DFT results

Q: What does r²SCAN+rVV10 on rescaled PBEsol geometries give for adsorbed N* on the (111) facet of Al [Fm-3m] (unreconstructed vicinal (332) surface, close-packed B-type steps (triangular microfacet), terrace width 13.1 Å, one N atom per 8.5 Å of step length) (remark: this method missed its lab check)?
A: The energetic preference for the best step site over the best terrace site (positive for accumulation at steps) is 0.15 eV, the change in step formation energy per unit length when N moves from a terrace site to a step site is -18 meV/Å, the log10 of the step-to-terrace site occupancy ratio (most stable site of each, dilute Boltzmann estimate at 25 °C) is 2.5, the log10 of the step-to-terrace site occupancy ratio (most stable site of each, dilute Boltzmann estimate at 200 °C) is 1.6 and the log10 of the step-to-terrace site occupancy ratio (most stable site of each, dilute Boltzmann estimate at 400 °C) is 1.1.

Q: What does RPBE on rescaled PBEsol geometries give for adsorbed Si* on the (100) facet of Cu [Fm-3m] (on unreconstructed stepped (9 -1 1) with 11.4 Å terraces and step edges parallel to [011], one Si every 7.6 Å along the step direction) (remark: the same calculation in r2SCAN+rVV10 missed its lab check)?
A: The energetic preference for the best step site over the best terrace site (positive for accumulation at steps) is 0.29 eV, the change in step formation energy per unit length when Si moves from a terrace site to a step site is -37 meV/Å, the log10 of the step-to-terrace site occupancy ratio (most stable site of each, dilute Boltzmann estimate at 25 °C) is 4.9, the log10 of the step-to-terrace site occupancy ratio (most stable site of each, dilute Boltzmann estimate at 200 °C) is 3.1 and the log10 of the step-to-terrace site occupancy ratio (most stable site of each, dilute Boltzmann estimate at 400 °C) is 2.2.